Calculated properties

According to rVV10, AlGaTe3 (space group P2_1/m, monoclinic) has a volume of 32.7 Å³/atom.
According to DFT-PBEsol, CdGeO6Te (space group P312, trigonal) (remark: without LO-TO splitting) has a top optical phonon of 684 cm-1.
According to r²SCAN+rVV10, AgNi4W (space group F-43m, cubic) has an energy of formation of 0.18 eV/atom.
According to rev-vdW-DF2, AsGe2PRu4Sr2 (space group Amm2, orthorhombic) ((100)-plane biaxial strain: +2%, cell clamped out of plane) (remark: doubtful) has a density of states within about 0.2 eV of the Fermi level of 0.456 states/eV per atom.
At the DFT-HSE06 level, NbZn2Zr3 (space group P4/mmm, tetragonal) shows an energy of formation of -0.15 eV/atom.
At the DFT-PBEsol level, Br6GaNb (space group R-3, rhombohedral) shows a volume of 29.4 Å³/atom.
At the DFT-PBEsol level, BeCdHg3S5 (space group R3m, rhombohedral) (remark: doubtful: the gap is so narrow that the bands may be crossed or inverted) shows a calculated smallest direct gap of 0.141 eV.
At the DFT-r2SCAN level, Zr3MoPt2 (space group P4/mmm) shows a volume of 18.5 Å³/atom.
At the DFT-PBEsol level, Ba2Ga2Sr (space group P-3m1, trigonal) shows a phonon-limited resistivity at 300 K of 103.5 μΩ cm.
At the r²SCAN+D3(BJ)+SOC level, C4GaTa2Ti (space group P2/m, monoclinic) shows a volume of 10.7 Å³/atom.
At the PET-MAD-S 1.6 (machine-learned potential) level, AgAuZn2Zr2 (space group P-6m2, hexagonal) (under 5 GPa) shows a lowest optical phonon at the zone centre (negative if imaginary) of 79.03 cm⁻¹.
At the PET-OMat-S (machine-learned potential) level, LiMgHgBi (space group F-43m) shows a shear modulus (Hill average) of 12.84 GPa, a Young's modulus (Hill average) of 34.82 GPa, an elastic constant C11 of 70.17 GPa, an elastic constant C12 of 25.32 GPa, an elastic constant C44 of 8.68 GPa and a Poisson's ratio (Hill average) of 0.356.